First-principles data

Calculations on a surface N atom (bonded to 2 Si, and to Zr of the adsorbate; 0.3 Å below the adsorbate-free surface's top heavy atom; one of 3 alike) beside intact adsorbed ZrCp(NMe2)3 on bare β-Si₃N₄ (0001) surface (at a coverage of 0.67/nm²) with r2SCAN+rVV10 (remark: the surface is metastable, as it has a lower form; partly dissociated, with a bond stretched by over 18%) yield a minimum N–Si bond length of 1.69 Å, a length of the longest nitrogen–silicon bond of 1.73 Å and a N–Zr bond length to the adsorbate of 2.32 Å.